Calculated properties

With r2SCAN with semicore states, we obtain for an O atom (bonded to 1 In, 1 Ga and 1 Zn at 1.85 to 2.17 Å) in reduced-density amorphous InGaZnO4 (ρ = 5.24 g cm⁻³) (defect-free, quenched sample 8) (remark: such values missed their lab check; a learned potential made the glass) a ¹⁷O NMR quadrupolar coupling parameter C_Q of 4.58 MHz.